Calculated properties

When a pair of neutral Mg and In atoms in vacuum (Φ = V/VC, with VC the bare-nucleus Coulomb repulsion, lowest electronic state found) is calculated with scalar-relativistic r2SCAN (remark: not checked against measurements), the screening function χ at an internuclear separation of 1.1 Å is 0.00860, the screening function χ at an internuclear separation of 1.2 Å is 0.00616, the screening function χ at an internuclear separation of 1.3 Å is 0.00451, the screening function χ at an internuclear separation of 1.4 Å is 0.00335, the screening function χ at an internuclear separation of 1.5 Å is 0.00252 and the screening function χ at an internuclear separation of 1.6 Å is 0.00191.
We ran scalar-relativistic r2SCAN on an isolated pair of neutral Si and La atoms (lowest electronic state found, the interaction energy over the bare nuclei's repulsion) (remark: not checked against measurements) and found that its screening function χ at an internuclear separation of 0.6 Å is 0.0430, its screening function χ at an internuclear separation of 0.7 Å is 0.0301, its screening function χ at an internuclear separation of 0.8 Å is 0.0216 and its screening function χ at an internuclear separation of 0.9 Å is 0.0163.